Computed values

r2SCAN+rVV10 run on hydrogen-terminated Si(001)-2×1 surface with SB steps in the rebonded configuration, reaction BCl3(g) + H* → BCl2* + HCl(g) (exchange with a surface group; the two bonds swap partners) at a surface Si atom that is rebonded to a step, 4.73 nm² supercell finished: d(B–Si) at the TS (bond formed) = 2.15 Å, d(Cl–H) at the TS (bond formed) = 1.60 Å, TS bond length of the Si–H bond that is cleaved = 1.87 Å, TS bond length of the B–Cl bond that is cleaved = 2.37 Å, νi(TS), lower bound = 636 1/cm